With r²SCAN, we obtain for palladium gallium antimonide (Pd12Ga3Sb) (space group P4/mmm, tetragonal) a colour CIELAB (L*) of 84, a colour CIELAB (a*) of 0.00, a colour CIELAB (b*) of -1 and a colour CIELAB (C*) of 1.

With r²SCAN, we obtain for Y5HfAs6 (space group C2/m) a colour CIELAB (L*) of 68, a colour CIELAB (a*) of -1, a colour CIELAB (b*) of 0.00 and a colour CIELAB (C*) of 1.

With r²SCAN, we obtain for intermetallic V7Co (space group I4/mmm, tetragonal) a colour CIELAB (L*) of 82, a colour CIELAB (a*) of 3, a colour CIELAB (b*) of 7 and a colour CIELAB (C*) of 7.

With r²SCAN, we obtain for intermetallic SrMgGa3 (space group Cmcm, orthorhombic) a colour CIELAB (L*) of 75, a colour CIELAB (a*) of 4, a colour CIELAB (b*) of -1 and a colour CIELAB (C*) of 4.

Calculations on La2PS (space group Pmmn) with r²SCAN+rVV10 yield a colour CIELAB (L*) of 53, a colour CIELAB (a*) of -8, a colour CIELAB (b*) of -9 and a colour CIELAB (C*) of 12.

Calculations on intermetallic WMo2 (space group I4/mmm, tetragonal) with r²SCAN yield a colour CIELAB (L*) of 80, a colour CIELAB (a*) of 1, a colour CIELAB (b*) of -1 and a colour CIELAB (C*) of 2.

Calculations on intermetallic SrMg2Zn2Sn2 (space group R-3m, rhombohedral) with r²SCAN yield a colour CIELAB (L*) of 81, a colour CIELAB (a*) of -2, a colour CIELAB (b*) of -3 and a colour CIELAB (C*) of 4.

With r²SCAN, we obtain for intermetallic Sc5RuGa2 (space group Pbam, orthorhombic) a colour CIELAB (L*) of 76, a colour CIELAB (a*) of 3, a colour CIELAB (b*) of 4 and a colour CIELAB (C*) of 4.

Calculations on TaCo4B2 (space group Cmmm) with r²SCAN yield a colour CIELAB (L*) of 81, a colour CIELAB (a*) of 2, a colour CIELAB (b*) of 0.00 and a colour CIELAB (C*) of 2.

Calculations on strontium lanthanum nickel arsenide (SrLaNi2As2) (space group P-3m1, trigonal) with r²SCAN yield a colour CIELAB (L*) of 69, a colour CIELAB (a*) of 10, a colour CIELAB (b*) of 12 and a colour CIELAB (C*) of 16.

Calculations on bismuth platinum oxide (Bi2PtO4) (space group P4/ncc, tetragonal) with r²SCAN yield a colour CIELAB (L*) of 54, a colour CIELAB (a*) of -2, a colour CIELAB (b*) of -3 and a colour CIELAB (C*) of 4.

Calculations on gadolinium cobalt bromide (Gd2Co2Br) (space group P-6m2, hexagonal) with r²SCAN yield a colour CIELAB (L*) of 71, a colour CIELAB (a*) of 1, a colour CIELAB (b*) of -2 and a colour CIELAB (C*) of 2.

Calculations on intermetallic MnRh4Al3 (space group Pmmm, orthorhombic) with r²SCAN yield a colour CIELAB (L*) of 76, a colour CIELAB (a*) of 0.00, a colour CIELAB (b*) of 3 and a colour CIELAB (C*) of 3.

Calculations on Ti4CuGa (space group Cmmm) with r²SCAN yield a colour CIELAB (L*) of 79, a colour CIELAB (a*) of -1, a colour CIELAB (b*) of 5 and a colour CIELAB (C*) of 5.

Calculations on Nb14RhZn (space group Cmmm) with r²SCAN yield a colour CIELAB (L*) of 83, a colour CIELAB (a*) of 0.00, a colour CIELAB (b*) of 6 and a colour CIELAB (C*) of 6.

With r²SCAN, we obtain for intermetallic Ti2Pd9Au (space group P4/mmm, tetragonal) a colour CIELAB (L*) of 84, a colour CIELAB (a*) of 1, a colour CIELAB (b*) of 1 and a colour CIELAB (C*) of 1.